{"formula": "uncovered (0001) face of ruthenium", "case": "surface Ru atom (bonded to 9 Ru, and to O of the adsorbate; level with the adsorbate-free surface's top heavy atom; one of 2 alike) beside intact adsorbed CF3COOH, coverage 0.99 × 10¹⁴ cm⁻²", "xc": "r2SCAN+rVV10", "shortest Ru–Ru bond length [Å]": 2.58, "longest Ru-Ru bond distance [Å]": 2.75, "d(Ru–O_ads) [Å]": 2.20}